According to r2SCAN+rVV10//rev-vdW-DF2, the SiClF$_{3}$–MoSi$_{2}$(110) adsorption system (tetragonal substrate, molybdenum/silicon surface termination) (remark: the same calculation in rev-vdW-DF2 missed its lab check on binding energies) has a harmonic ΔG$_{ads}$ at 200 °C, 10 Pa of 0.65 eV, a harmonic ΔG$_{ads}$ at 300 °C, 10 Pa of 0.88 eV and a harmonic ΔG$_{ads}$ at 400 °C, 10 Pa of 1.11 eV.
At the RPBE level, cobalt at the coincidence-lattice interface of rhodium (111) with the nitrogen-terminated (111) face of TiN (interfacial solute density of one atom per 1.00 nm², 16:13 surface cells in coincidence at 13.9°, TiN side strained by -0.4% and -0.4%) (remark: the same calculation in r2SCAN missed its lab check; an idealized interface, with no sites tried inside the TiN) shows a Rice-Wang change in work of separation per solute atom, solute on the Rh fracture surface (negative if embrittling) of 0.09 eV.
According to PBEsol on r2SCAN+rVV10 geometries, La substituting for Hf paired with an O vacancy at the 180° domain wall on (010) in polar orthorhombic (Pca2₁) HfO$_{2}$ (same tetragonal distortion in both domains, no polar-layer offset, q = +1, complex at nonpolar parent coordinates (0, 0, 0) and (-0.25, -0.25, 0.25), 3-coordinate O site, 53 Å² of DW per complex, DW motion without O leaving its cation tetrahedron) (remark: not checked against measurements) has an energy barrier for moving the defect-free domain wall over the same wall area of 0.234 eV.
At the DFT (r2SCAN) level, an O atom (bonded to 3 In and 1 Ga; 3.85 Å from the defect) at an O vacancy holding one H (charge +1; as H on metal; the missing O was bonded to 2 In and 1 Ga; nearest metals Ga at 1.9 Å, In at 2.0 Å, In at 2.1 Å, Ga at 3.4 Å and In at 3.6 Å) in amorphous indium gallium oxide with an atomic In:Ga ratio of 2:1 (remark: such values missed their lab check; a learned potential made the glass) shows a C_Q(¹⁷O) of -1.67 MHz and an EFG asymmetry parameter η of 0.38.
At the RPBE at r2SCAN's lattice level, C on Si's site next to P on Si's site in alpha-quartz SiO2 (P3221) (charge +1, C1 symmetry, local vibrational mode: the highest of 4) (remark: its lab check passed, but had no case like this) shows a harmonic frequency of 1476 1/cm.
According to PBE0-D3(BJ)//ωB97X-D3(BJ), the gas-phase ion-pair formation e⁻ + TiCpBr2 → TiCpBr⁺ + Br⁻ + e⁻ (remark: not checked against measurements) has a thermodynamic energy threshold E$_{thr}$ at 0 K of 7.26 eV.
At the HSE06-D3(BJ)//r2SCAN+rVV10 level, the reaction MoOF4 → MoOF3* + F* (opening one of the surface's Si-Si bonds) on Si(100) (2×1) reconstructed surface with every dimer atom capped by one H (slab cell with a surface area of 1.18 nm²) (remark: not checked against measurements) shows a reaction energy before product desorption, relative to the separated reactants of -0.61 eV.
At the LAK on r2SCAN geometries level, an O atom (bonded to 1 In, 1 Ga and 1 Zn; 3.46 Å from the defect) at interstitial H (charge -1; as H on metal; nearest metals Zn at 1.6 Å, Zn at 1.7 Å, Ga at 2.7 Å, In at 2.9 Å and In at 3.3 Å) in amorphous InGaZnO$_{4}$ cooled from the melt at 3 K/ps (remark: such values missed their lab check; a learned potential made the glass; usually not the lowest form at this charge) shows a C_Q(¹⁷O) of 5.05 MHz.
At the rev-vdW-DF2 level, C at a subsurface interstitial site of Rh(100) (1.7 C atoms/nm², lowest-energy site within 2.15 Å below the surface) shows a lowest of the three C normal-mode frequencies in a rigid host of 551 1/cm, an intermediate frequency among the three frozen-host vibrational modes of the carbon atom of 564 1/cm and a highest of the three C normal-mode frequencies in a rigid host of 567 1/cm.
According to ωB97X-D3(BJ), gaseous Rh(allyl)(CO)⁻ (doublet, anion of: (allyl)(carbonyl)rhodium) has a center-to-ligand d$_{min}$(Rh–C) of 1.818 angstrom, a center-to-ligand d$_{max}$(Rh–C) of 2.253 angstrom and a C-Rh-allyl angle of 140 degrees.
At the r2SCAN+rVV10 level, a full inhibitor layer of benzaldehyde (bound by benzaldehyde → benzaldehyde*) on amorphous HfO$_{2}$ surface bearing 6.7 OH groups per nm² (supercell area 1.19 nm², surface density 0.8 molecules per nm²) (remark: one more molecule would fit; one patch of a glass that a learned potential made; this layer may not form) shows a mean d_O-Hf at the adsorbate-surface interface of 2.36 angstrom, a mean q$_{B}$ of the largest adsorbed fragment of each molecule of 0.02 e and a Δμ$_{z}$ of the cell relative to the uninhibited surface, with z along the outward normal and positive meaning positive end outward of 0.33 e Å.
According to ωB97M-V//ωB97X-D3(BJ), gaseous MoHF3 (name: trifluorohydridomolybdenum) has a contribution of molybdenum 4d atomic orbitals to the molecular orbital that loses an electron on vertical ionization of 77 %, a contribution of fluorine 2p atomic orbitals to the molecular orbital that loses an electron on vertical ionization of 19 %, a vacated-MO fraction outside the free atoms' occupied AO shells (vertical ionization) of 4 % and a r$_{rms}$ of the orbital vacated on vertical ionisation of 1.2 angstrom.